PBE0-D3(BJ) gives the gas-phase reaction SnBr4 + H2S → SnBr3(SH) + HBr (remark: not checked against measurements) a reaction enthalpy at 298 K of 32.9 kJ/mol and an entropy of reaction at 298 K and 1 bar of 21 J/(mol K).
CCSD(T)//PBE0-D3(BJ) gives the gas-phase reaction Bi(NEtMe)3 + NH3 → Bi(NH2)(NEtMe)2 + HNEtMe (remark: not checked against measurements) a reaction enthalpy at 298 K of 8.2 kJ/mol.
optB88-vdW//PBE0-D3(BJ) predicts that the gas-phase reaction vtms → Si(CH2)(CH3)(CHCH2) + CH4 (vtms: vinyltrimethylsilane, SiC5H12) (remark: not checked against measurements) has a reaction enthalpy at 298 K of 185.8 kJ/mol.
ωB97M-V//PBE0-D3(BJ) predicts that the gas-phase reaction Rh(CH2CHCH2)3 → Rh(CH2CHCH2) + CH2CHCH2CH2CHCH2 (remark: not checked against measurements; unsure, as CCSD(T) disagrees) has a reaction enthalpy at 298 K of 200.9 kJ/mol.
CCSD(T)//PBE0-D3(BJ) gives the gas-phase reaction RhCl(cod) + SiH4 → RhH(cod) + SiH3Cl (cod: 1,5-cyclooctadiene) (remark: not checked against measurements) a reaction enthalpy at 298 K of 55.6 kJ/mol.
rev-vdW-DF2//PBE0-D3(BJ) predicts that the gas-phase reaction Al(C2H5)2(CH3) → AlH(C2H5)(CH3) + C2H4 (remark: the same calculation in ωB97M-V missed its lab check) has a reaction enthalpy at 298 K of 112.7 kJ/mol.
ωB97M-V//PBE0-D3(BJ) gives the gas-phase reaction Al(NMe2)3 + HF → AlF(NMe2)2 + HNMe2 (remark: not checked against measurements) a reaction enthalpy at 298 K of -100.9 kJ/mol, a reaction Gibbs energy, Δ_rG, at T = 298 K and p = 1 bar of -114 kJ/mol, a reaction Gibbs energy, Δ_rG, at T = 500 K and p = 1 bar of -123 kJ/mol and a reaction Gibbs energy, Δ_rG, at T = 700 K and p = 1 bar of -132 kJ/mol.
PBE0-D3(BJ)//ωB97X-D3(BJ) predicts that the ligand-exchange pathway from CuCl + SiH₂I₂ to CuI + SiH₂ClI in the gas phase (remark: not checked against measurements) has an enthalpy of reaction at 298 K of -54.9 kJ/mol.
PBE0-D3(BJ) predicts that the gas-phase reaction Li(Me-amd) + H2O → Li(OH) + HMe-amd (Me-amd: N,N'-dimethylacetamidinato) (remark: not checked against measurements) has a reaction enthalpy at 298 K of 40.3 kJ/mol and an entropy of reaction at 298 K and 1 bar of 9 J/(mol K).
CCSD(T)//PBE0-D3(BJ) gives the gas-phase reaction BH2(iPr) → BH + C3H8 (remark: not checked against measurements) a reaction enthalpy at 298 K of 329.3 kJ/mol.
ωB97M-V//ωB97X-D3(BJ) gives the gas-phase ligand exchange MoO2Cl2 + Al(N(CH3)2)3 → MoO2(N(CH3)2)Cl + Al(N(CH3)2)2Cl (remark: not checked against measurements) an enthalpy of reaction at 298 K of -72.1 kJ/mol, a ΔG of reaction at 100 °C and 1 bar of -79.8 kJ/mol, a ΔG of reaction at 200 °C and 1 bar of -81.7 kJ/mol, a ΔG of reaction at 300 °C and 1 bar of -83.5 kJ/mol and a ΔG of reaction at 400 °C and 1 bar of -85.4 kJ/mol.
CCSD(T)//ωB97X-D3(BJ) predicts that the gas-phase ligand exchange PtCl2(CO)2 + SiH(CH3)3 → PtHCl(CO)2 + SiCl(CH3)3 (remark: not checked against measurements) has an enthalpy of reaction at 298 K of -91.3 kJ/mol.
CCSD(T)//PBE0-D3(BJ) predicts that the gas-phase reaction BH2(iBu) → BH3 + Me2C=CH2 (remark: not checked against measurements) has a reaction enthalpy at 298 K of 117.3 kJ/mol.
ωB97M-V//ωB97X-D3(BJ) predicts that the gas-phase ligand exchange RhF6 + AlH3 → RhHF5 + AlH2F (remark: not checked against measurements; a species has a lower, rearranged form) has an enthalpy of reaction at 298 K of -261.0 kJ/mol, a ΔG of reaction at 100 °C and 1 bar of -281.3 kJ/mol, a ΔG of reaction at 200 °C and 1 bar of -286.4 kJ/mol, a ΔG of reaction at 300 °C and 1 bar of -291.3 kJ/mol and a ΔG of reaction at 400 °C and 1 bar of -296.3 kJ/mol.
r²SCAN+rVV10//PBE0-D3(BJ) predicts that the gas-phase reaction BH2N(CH3)2 → BN(CH3)2 + H2 (remark: not checked against measurements) has a reaction enthalpy at 298 K of 317.8 kJ/mol.
r²SCAN-D4//PBE0-D3(BJ) gives the gas-phase reaction Si(NHEt)(NMe2)3 → Si(NH2)(NMe2)3 + C2H4 (remark: not checked against measurements) a reaction enthalpy at 298 K of 73.2 kJ/mol.
PW6B95-D3(BJ)//ωB97X-D3(BJ) predicts that the gas-phase ligand exchange SiH3N(CH3)2 + Al(C2H5)3 → SiH3CH2CH3 + Al(N(CH3)2)(C2H5)2 (remark: not checked against measurements) has an enthalpy of reaction at 298 K of -53.4 kJ/mol.
ωB97M-V//ωB97X-D3(BJ) gives the gas-phase addition WOCl4 + BCl3 → W(BCl2O)Cl5 (remark: not checked against measurements) an enthalpy of reaction at 298 K of -9.7 kJ/mol, a ΔG of reaction at 100 °C and 1 bar of 49.2 kJ/mol, a ΔG of reaction at 200 °C and 1 bar of 66.3 kJ/mol, a ΔG of reaction at 300 °C and 1 bar of 83.3 kJ/mol and a ΔG of reaction at 400 °C and 1 bar of 100.3 kJ/mol.
rev-vdW-DF2//PBE0-D3(BJ) predicts that the gas-phase reaction [CH3][N]1[SiH]2[N]([CH3])[C]12[CH3] → [CH3][N]1[Si]2[N]([CH3])[C]12[CH3] + H (remark: not checked against measurements) has a reaction enthalpy at 298 K of 298.7 kJ/mol.
r²SCAN-D4//PBE0-D3(BJ) gives the gas-phase reaction TiEt4 + H2S → TiEt3(SH) + C2H6 (remark: not checked against measurements) a reaction enthalpy at 298 K of -147.4 kJ/mol.
PBE0-D3(BJ) gives the gas-phase reaction cymene → cyclo[C(C(CH3)2)CHCHC(CH3)CHCH] + H (cymene: p-cymene) (remark: not checked against measurements) a reaction enthalpy at 298 K of 340.3 kJ/mol and an entropy of reaction at 298 K and 1 bar of 122 J/(mol K).
rev-vdW-DF2//PBE0-D3(BJ) gives the gas-phase reaction AlH2(CH3CH(CH3)O) → AlH2(CH3CHO) + CH3 (remark: not checked against measurements) a reaction enthalpy at 298 K of 339.0 kJ/mol.
CCSD(T)//PBE0-D3(BJ) gives the gas-phase reaction GaBr3 + NH3 → GaBr2(NH2) + HBr (remark: not checked against measurements) a reaction enthalpy at 298 K of 66.8 kJ/mol.
PW6B95-D3(BJ)//ωB97X-D3(BJ) gives the gas-phase abstraction TiCpCl3 + CH3 → TiCpCl2 + CH3Cl (remark: the same calculation in ωB97M-V missed its lab check on transition metals' reaction enthalpies) an enthalpy of reaction at 298 K of -14.0 kJ/mol.
ωB97M(2)//PBE0-D3(BJ) gives the gas-phase reaction MoF5 → MoF4 + F a reaction enthalpy at 298 K of 395.7 kJ/mol.
CCSD(T)//PBE0-D3(BJ) predicts that the gas-phase reaction InCl3 + NH3 → InCl2(NH2) + HCl (remark: not checked against measurements) has a reaction enthalpy at 298 K of 83.0 kJ/mol.
PW6B95-D3(BJ)//ωB97X-D3(BJ) gives the gas-phase reaction Hf(CH3O)(MeCp)2(CH3) + cyclo[NHSiH2NHSiH2] → Hf(cyclo[NSiH2NHSiH2])(MeCp)2(CH3) + CH3OH (second reactant: a molecular model of a silazane ring of two Si; surface modeled: silicon nitride) (remark: not checked against measurements; a structure keeps a stray imaginary mode) an enthalpy of reaction at 298 K of 28.8 kJ/mol.
rev-vdW-DF2//PBE0-D3(BJ) gives the gas-phase reaction Al(MeCp)I2 → Al(MeCp)I + I (remark: not checked against measurements) a reaction enthalpy at 298 K of 289.8 kJ/mol.
ωB97M-V//ωB97X-D3(BJ) gives the gas-phase abstraction Ru(Me-amd)2(CO)2 + H → Ru(CH3NC(CH2)NCH3)(Me-amd)(CO)2 + H2 (Me-amd: N,N'-dimethylacetamidinate) (remark: this method missed its lab check on transition metals' reaction enthalpies) an enthalpy of reaction at 298 K of -29.9 kJ/mol, a ΔG of reaction at 100 °C and 1 bar of -33.9 kJ/mol, a ΔG of reaction at 200 °C and 1 bar of -35.7 kJ/mol, a ΔG of reaction at 300 °C and 1 bar of -37.7 kJ/mol and a ΔG of reaction at 400 °C and 1 bar of -39.9 kJ/mol.
ωB97M-V//ωB97X-D3(BJ) gives the gas-phase reaction MoO2Br2 + Si(NH2)(OSiH3)3 → MoO2(NHSi(OSiH3)3)Br + HBr (second reactant: a molecular model of an amino group on oxide; surface modeled: silicon oxynitride) (remark: not checked against measurements) an enthalpy of reaction at 298 K of 23.7 kJ/mol, a ΔG of reaction at 100 °C and 1 bar of 44.6 kJ/mol, a ΔG of reaction at 200 °C and 1 bar of 50.6 kJ/mol, a ΔG of reaction at 300 °C and 1 bar of 56.6 kJ/mol and a ΔG of reaction at 400 °C and 1 bar of 62.6 kJ/mol.
r²SCAN-D4//ωB97X-D3(BJ) predicts that the gas-phase protolysis Ru(EtCp)2 + HCOOH → Ru(EtCp)(HCOO) + EtCpH (EtCpH: 1-ethylcyclopentadiene) (remark: the same calculation in ωB97M-V missed its lab check on transition metals' reaction enthalpies) has an enthalpy of reaction at 298 K of 185.0 kJ/mol.
PW6B95-D3(BJ)//ωB97X-D3(BJ) predicts that the ligand-exchange pathway from TaBr₅ + Al(C₂H₅)₃ to Ta(C₂H₅)Br₄ + Al(C₂H₅)₂Br in the gas phase (remark: not checked against measurements) has an enthalpy of reaction at 298 K of -54.0 kJ/mol.